Computed values

PtGe$_{2}$ in contact with AlGaN$_{2}$(000$\bar{1}$); r2SCAN with HSE06 band edges (remark: this method failed its lab check); barrier height Φ$_{Bn}$: 2.60 eV; barrier height Φ$_{Bp}$: 1.58 eV
Bi$_{2}$MoO$_{6}$(110) covered by Sc$_{2}$C(0001); r2SCAN+rVV10 with HSE06 band edges (remark: this method failed a lab check: a barrier's change between two metals on one substrate); barrier height Φ$_{Bn}$: 0.18 eV; barrier height Φ$_{Bp}$: 2.86 eV
Mg$_{0.8}$Hf$_{0.2}$O$_{0.87}$N$_{0.22}$ gate dielectric on Ge; r2SCAN with hybrid band edges (remark: a learned potential made the glass; this method failed its lab check); CBO (Mg$_{0.8}$Hf$_{0.2}$O$_{0.87}$N$_{0.22}$ − Ge): 1.945 eV; VBO (Ge − Mg$_{0.8}$Hf$_{0.2}$O$_{0.87}$N$_{0.22}$): 1.674 eV
Fd-3m NdPt2(100) on I-42m Cu2ZnGeS4(001); r2SCAN+rVV10 with HSE06 band edges (remark: this method failed a lab check: a barrier's change between two metals on one substrate; 4f levels left out); barrier height Φ$_{Bn}$: 0.33 eV; barrier height Φ$_{Bp}$: 1.33 eV
P63/mmc Tm(0001) on Immm Rb2PtS2(011); r2SCAN+rVV10 with HSE06 band edges (remark: this method failed a lab check: a barrier's change between two metals on one substrate; 4f levels left out); barrier height Φ$_{Bn}$: 0.33 eV; barrier height Φ$_{Bp}$: 2.08 eV
Ir(001) on PbWO4(101) (scheelite structure); r2SCAN+rVV10 with HSE06 band edges; barrier height Φ$_{Bn}$: 2.49 eV
TiS$_{3}$(001) covered by MgAu(100); r2SCAN+rVV10 with HSE06 band edges (remark: this method failed a lab check: a barrier's change between two metals on one substrate); barrier height Φ$_{Bn}$: 0.36 eV; barrier height Φ$_{Bp}$: 0.73 eV
Fe(110) on Si-ended La2SiO5(010) (X1 oxyorthosilicate structure); r2SCAN+rVV10 with HSE06 band edges; barrier height Φ$_{Bn}$: 2.05 eV
P4/mmm CoPt(100) on C2/m Al2O3(100); r2SCAN+rVV10 with HSE06 band edges (remark: this method failed a lab check: a barrier's change between two metals on one substrate); barrier height Φ$_{Bn}$: 2.44 eV; barrier height Φ$_{Bp}$: 4.20 eV
interface between Tl(0001) and SnO$_{2}$(101); r2SCAN+rVV10 with HSE06 band edges; barrier height Φ$_{Bn}$: -0.23 eV
SrMg$_{2}$As$_{2}$(0001) covered by ZrPtGe(001); r2SCAN+rVV10 with HSE06 band edges (remark: this method failed a lab check: a barrier's change between two metals on one substrate); barrier height Φ$_{Bn}$: 0.36 eV; barrier height Φ$_{Bp}$: 1.50 eV
InGaSb$_{2}$(100) [zincblende (110)] covered by TaB(001); r2SCAN+rVV10 with HSE06 band edges (remark: this method failed a lab check: a barrier's change between two metals on one substrate); barrier height Φ$_{Bn}$: 0.37 eV; barrier height Φ$_{Bp}$: -0.26 eV
NbPt2 on GaN(10-10); r2SCAN with HSE06 band edges (remark: this method failed its lab check); barrier height Φ$_{Bn}$: 1.13 eV; barrier height Φ$_{Bp}$: 2.02 eV
Mo$_{3}$Ge in contact with AlGaAs$_{2}$(001); r2SCAN with HSE06 band edges (remark: this method failed its lab check); barrier height Φ$_{Bn}$: 0.85 eV; barrier height Φ$_{Bp}$: 0.89 eV
TiSi in contact with Si(001), with Zr segregation; r2SCAN with HSE06 band edges (remark: this method failed its lab check); barrier height Φ$_{Bn}$: 0.48 eV; barrier height Φ$_{Bp}$: 0.64 eV
Mg in contact with AlGaN$_{2}$(10$\bar{1}$0); r2SCAN with HSE06 band edges (remark: this method failed its lab check); barrier height Φ$_{Bn}$: 2.37 eV; barrier height Φ$_{Bp}$: 1.81 eV
Sn(101)/monolayer arsenene contact; r2SCAN+rVV10 with HSE06 band edges (remark: this method failed a lab check: a barrier's change between two contacts, against spectra); barrier height Φ$_{Bn}$: 0.681 eV; barrier height Φ$_{Bp}$: 1.424 eV
Ti on c-BN(001); r2SCAN with HSE06 band edges (remark: this method failed its lab check); barrier height Φ$_{Bn}$: 3.39 eV; barrier height Φ$_{Bp}$: 2.39 eV
monolayer MoS2 on WSi2(110); r2SCAN+rVV10 with HSE06 band edges (remark: the sheet didn't stay whole; this method failed a lab check: a barrier's change between two contacts, against spectra); barrier height Φ$_{Bn}$: 0.543 eV; barrier height Φ$_{Bp}$: 1.535 eV
ErGa2 on β-Ga2O3(010); r2SCAN with HSE06 band edges (remark: this method failed its lab check; 4f levels left out); barrier height Φ$_{Bn}$: 0.52 eV; barrier height Φ$_{Bp}$: 3.66 eV
Sr$_{5}$Si$_{3}$ in contact with SiGe(001); r2SCAN with HSE06 band edges; barrier height Φ$_{Bn}$: 0.13 eV; barrier height Φ$_{Bp}$: 0.90 eV
Cu$_{2}$ZnSnS$_{4}$(001) covered by Ni$_{3}$Ge(100); r2SCAN+rVV10 with HSE06 band edges (remark: this method failed a lab check: a barrier's change between two metals on one substrate); barrier height Φ$_{Bn}$: 0.14 eV; barrier height Φ$_{Bp}$: 1.19 eV
Fm-3m TaN(100) on C2/m HgCdO2(010); r2SCAN+rVV10 with HSE06 band edges (remark: this method failed a lab check: a barrier's change between two metals on one substrate); barrier height Φ$_{Bn}$: -0.07 eV; barrier height Φ$_{Bp}$: 1.92 eV
In in contact with In$_{2}$AsP(110); r2SCAN with HSE06 band edges (remark: this method failed a lab check: a barrier's change between two contacts on one III–V crystal; this method failed a lab check: a barrier's change between two nitrides or other such compounds on Si or Ge); barrier height Φ$_{Bn}$: 0.10 eV; barrier height Φ$_{Bp}$: 0.65 eV
Pm-3m LaMg(110) on Pnma SrIn2O4(001); r2SCAN+rVV10 with HSE06 band edges (remark: this method failed a lab check: a barrier's change between two metals on one substrate); barrier height Φ$_{Bn}$: -0.18 eV; barrier height Φ$_{Bp}$: 3.67 eV
t-HfO$_{2}$(100) covered by LaPd$_{3}$(110); r2SCAN+rVV10 with HSE06 band edges (remark: this method failed a lab check: a barrier's change between two metals on one substrate); barrier height Φ$_{Bn}$: 2.40 eV; barrier height Φ$_{Bp}$: 3.90 eV
KNdS$_{2}$(10$\bar{1}$4) covered by Al(100); r2SCAN+rVV10 with HSE06 band edges (remark: this method failed a lab check: a barrier's change between two metals on one substrate; 4f levels left out); barrier height Φ$_{Bn}$: 0.87 eV; barrier height Φ$_{Bp}$: 2.20 eV
ZrCl$_{2}$(0001) covered by tetragonal MoO$_{2}$(101); r2SCAN+rVV10 with HSE06 band edges (remark: this method failed a lab check: a barrier's change between two metals on one substrate); barrier height Φ$_{Bn}$: 0.57 eV; barrier height Φ$_{Bp}$: 0.80 eV
Ni$_{2}$In in contact with Ga$_{2}$AsSb(001); r2SCAN with HSE06 band edges (remark: this method failed its lab check); barrier height Φ$_{Bn}$: 0.22 eV; barrier height Φ$_{Bp}$: 0.19 eV
CaCN$_{2}$(01$\bar{1}$2) covered by Ru(0001); r2SCAN+rVV10 with HSE06 band edges (remark: this method failed a lab check: a barrier's change between two metals on one substrate); barrier height Φ$_{Bn}$: 2.28 eV; barrier height Φ$_{Bp}$: 2.57 eV
Sb$_{2}$Se$_{3}$(100) covered by PrPt$_{2}$(100); r2SCAN+rVV10 with HSE06 band edges (remark: this method failed a lab check: a barrier's change between two metals on one substrate; 4f levels left out); barrier height Φ$_{Bn}$: 0.67 eV; barrier height Φ$_{Bp}$: 0.67 eV
Bi in contact with ZnSe(110); r2SCAN with HSE06 band edges (remark: this method failed a lab check: a barrier's change between two contacts on one III–V crystal; this method failed a lab check: a barrier's change between two nitrides or other such compounds on Si or Ge); barrier height Φ$_{Bn}$: 0.62 eV; barrier height Φ$_{Bp}$: 1.67 eV [measured: Bi on ZnSe: Schottky barrier for electrons = 1.14 eV (300 K, n-type; average where reported values spread)]